Computed values

With transition-state theory on r²SCAN+rVV10, we obtain for the reaction [C5H7O2]* + CoCp(CO)2 → [C5H7O2]Co(C5H5)(CO)* + CO (CoCp(CO)2 = dicarbonyl(cyclopentadienyl)cobalt) at a full inhibitor layer of acetylacetone (enol) (bound by Hacac → C5H7O2* + ½ H2; 2.7 per nm²) on clean Cu(111) (surface cell area 1.48 nm², p = 10 Pa) (remark: not checked against measurements; a higher saddle may lie on the way; no saddle was found; the products lie above the transition state; with estimated vibrations) a log10 of net reaction events per site per second at 150 °C, disregarding competing reactions of -18.1, a log10 of net reaction events per site per second at 250 °C, disregarding competing reactions of -14.3 and a log10 of net reaction events per site per second at 350 °C, disregarding competing reactions of -11.7. Calculations on the reaction O-H* + Ru(tmm)(CO)3 → O-Ru(CO)3(tmm·H)* (Ru(tmm)(CO)3 = tricarbonyl(trimethylenemethane)ruthenium) at a full inhibitor layer of butanethiol (bound by BuSH → C4H9S* + H*; 0.7 per nm²) on dehydrated amorphous SiO2 with 1.4 free OH groups per nm² and strained, exposed Si atoms (1.45 nm² supercell) with optB88-vdW//r²SCAN+rVV10 (remark: not checked against measurements; from a constrained structure, not a true saddle; one patch of a glass that a learned potential made; the slab has a lower form; the true top may be higher) yield a transition-state energy referenced to the reactants at infinite separation of 0.23 eV and a TS energy on the inhibited surface relative to that on the uninhibited surface, each at its best site of 0.28 eV. With optB88-vdW//r²SCAN+rVV10, we obtain for the reaction N-H* + RuCp2 → N-Ru(C5H5)* + CpH (RuCp2 = bis(cyclopentadienyl)ruthenium) on β-Si3N4(0001) (surface coverage per nm²: 6.0 Cl, 6.0 NH) (1.50 nm² supercell) (remark: not checked against measurements) a reaction energy from the separated reactants to the separated products of 2.90 eV. Calculations on the reaction C4H12NSi* → CH3* + C3H9NSi* at a full inhibitor layer of bis(dimethylamino)dimethylsilane (bound by SiMe2(NMe2)2 → SiC4H12N* + C2H6N*; 1.3 per nm²) on clean W(110) (1.48 nm² supercell) with transition-state theory on optB88-vdW//r²SCAN+rVV10 (remark: r2SCAN+rVV10 missed its lab check on layers' densities and losses; with estimated vibrations) yield an Arrhenius activation energy in the forward direction at 250 °C of 0.75 eV, a log10 of the forward rate constant in s⁻¹ at 250 °C of 5.7 and a log10 of the gross forward rate per site in s⁻¹ at 250 °C, not corrected for the reverse reaction of 5.7. With transition-state theory on rev-vdW-DF2//r²SCAN+rVV10, we obtain for trimethylindium adsorbed on a full inhibitor layer of aniline (bound by aniline → C6H6N* + ½ H2; 4.5 per nm²) on bare TiN(100) (1.78 nm² cell, gas at 10 Pa) (remark: not checked against measurements; with estimated vibrations) a log10 of the equilibrium fractional coverage by the intact molecule at 250 °C, ignoring reactions of -8.9. Calculations on tricarbonyl(trimethylenemethane)ruthenium adsorbed on a full inhibitor layer of butanethiol (bound by BuSH → C4H9S* + H*; 0.8 per nm²) on adsorbate-free amorphous HfO2 (1.19 nm² supercell) with optB88-vdW//r²SCAN+rVV10 (remark: not checked against measurements; one patch of a glass that a learned potential made) yield an adsorption energy for molecular (undissociated) adsorption, negative if favourable of -1.22 eV. With transition-state theory on optB88-vdW//r²SCAN+rVV10, we obtain for MoOCl4 adsorbed on Si(110), with one H on each top Si atom (1.25 nm² cell) (remark: not checked against measurements; an electron probably moves on adsorption) an Arrhenius Ea for molecular desorption at 250 °C of 0.67 eV, a lg(k_des/s⁻¹), molecular desorption, T = 150 °C of 8.4, a lg(k_des/s⁻¹), molecular desorption, T = 250 °C of 9.9, a lg(k_des/s⁻¹), molecular desorption, T = 350 °C of 10.9 and a lg(k_des/s⁻¹), molecular desorption, T = 450 °C of 11.7. With r²SCAN+rVV10, we obtain for the reaction Ru(acac)3 → C15H20O6Ru* + H* (by C-H scission; Ru(acac)3 = tris(acetylacetonato)ruthenium) on clean Ru(0001) (1.57 nm² supercell) a C–H separation at the saddle point for the bond that breaks of 1.40 Å, a lower limit on the imaginary-mode wavenumber at the TS of 723 1/cm and a zero-point correction to the TS energy referenced to the separated reactants of -0.26 eV. With transition-state theory on r²SCAN+rVV10, we obtain for the reaction O-H* + Mo(PhEt)2 → O-Mo(PhEt)(PhEt·H)* (Mo(PhEt)2 = bis(ethylbenzene)molybdenum) on amorphous Si2N2O with 1.7 NH2, 3.4 OH and 3.4 NH per nm² (1.18 nm² cell, gas at 10 Pa) (remark: this method missed its lab check on sticking probabilities; a higher saddle may lie on the way; a lower path may exist; an unconfirmed saddle; from a constrained structure, not a true saddle; its edge-sharing tetrahedra may be unusually reactive; one patch of a glass that a learned potential made; the slab has a lower form) an Arrhenius activation energy for reaction from the adsorbed state (250 °C) of 1.32 eV, a log10 of the pre-exponential factor for the reaction from the adsorbed state in s⁻¹ at 250 °C of 11.9, a log10 of the forward rate constant from the adsorbed state (s⁻¹) at 250 °C of -0.8, a log10 of the rate constant of the reverse reaction in s⁻¹ at 250 °C of 7.5 and a log10 of the gross forward rate per site in s⁻¹ at 250 °C, not corrected for the reverse reaction of -6.6. Calculations on the reaction O-[C3H9Si]* + Ru(EtCp)2 → O-Ru(EtCp)* + [C3H9Si]EtCp (Ru(EtCp)2 = bis(ethylcyclopentadienyl)ruthenium) at a full inhibitor layer of (dimethylamino)trimethylsilane (bound by SiMe3(NMe2) + H* → SiC3H9* + C2H7N; 2.8 per nm²) on wurtzite CoO(0001) with 5.7 bridging OH per nm² (a model of native cobalt oxide) (surface cell area 1.40 nm², p = 10 Pa) with transition-state theory on r²SCAN+rVV10 (remark: not checked against measurements; from a constrained structure, not a true saddle; with estimated vibrations) yield a log10 of the pre-exponential factor for the reaction from the adsorbed state in s⁻¹ at 250 °C of 13.3 and a log10 of the forward rate constant from the adsorbed state (s⁻¹) at 250 °C of -46.6. Calculations on H2 adsorbed on amorphous WO3 with 4.1 OH per nm² (a model of tungsten's native oxide), carrying the product of O-H* + RuCp2 → O-Ru(C5H5)* + CpH (1.46 nm² supercell) with transition-state theory on rev-vdW-DF2//r²SCAN+rVV10 (remark: not checked against measurements; one patch of a glass that a learned potential made; the precursor's own reaction is doubtful) yield a lg(k_des/s⁻¹), molecular desorption, T = 150 °C of 12.2, a lg(k_des/s⁻¹), molecular desorption, T = 250 °C of 12.2, a lg(k_des/s⁻¹), molecular desorption, T = 350 °C of 12.2 and a lg(k_des/s⁻¹), molecular desorption, T = 450 °C of 12.1. With r²SCAN+rVV10, we obtain for the reaction SiMe2(NMe2)2 → SiMe2(NMe2)* + NMe2* (with one of the surface's OH pulled off it and onto the Si in the product's settled form, so that the unit has no bond to the surface; SiMe2(NMe2)2 = bis(dimethylamino)dimethylsilane) on amorphous Al2O3 with 7.2 OH/nm² (1.11 nm² supercell) (remark: not checked against measurements; a product has no bond to the surface, and might desorb; one patch of a glass that a learned potential made; other bonds change too; the slab has a lower form) a reaction energy to the adsorbed products relative to the separated reactants (annealed surface) of -1.44 eV.